[TASK] InSiTe3, freestanding sheet, -3% biaxial strain in its plane: effective mass of electrons = 0.38 m₀
[LDA] Hf2FeIr2NiAl2 (P-4m2, no. 115): DOS near EF (about ±0.2 eV) = 0.529 states/eV per atom
[r²SCAN] GaNbO4 (P1): enthalpy of formation = -2.6 eV/atom
[r2SCAN+rVV10] NbSTe (Cm, no. 8), at 6 GPa (remark: doubtful: the average over energy may be far from the value at the Fermi level itself, and can even change the other way): DOS near EF (about ±0.4 eV) = 0.611 states/eV per atom
[HSE06] Ir2Cu2Al3 (I4mm): V/N = 13 Å³ per atom
[LDA] GaBiS2 (R-3m, no. 166): bulk modulus K = 48 GPa
[LDA] C6H11NO2 (Pna21), at 8 GPa: calculated minimum vertical band gap = 4.332 eV
[AM05] WCo2 (Fd-3m, no. 227), no spin (remark: doubtful: it includes the strain energy of another functional's geometry): relative energy (reference: run with ferromagnetic initial moments) = -0.03 meV per Co atom
[SevenNet-0 (machine-learned potential)] LiLa2NbO6 (P21/c): V/N = 13 Å³ per atom
[LAK] SnPtS4 (P-4m2, no. 115) (remark: doubtful: it includes the strain energy of another functional's geometry): relative energy vs. Imma ordering = -5.334 meV per atom
[HSE06] BaSBr (Immm, no. 71): calculated minimum vertical band gap = 3.451 eV
[r²SCAN] Sn2GeC (P-6m2, no. 187): ρ = 5.769 g/cm3, mean nearest-neighbor separation = 2.261 Å, a = 3.983 Å, lattice constant c = 13.49 Å, ⟨d⟩ from the C site to its 4 NNs = 2.205 Å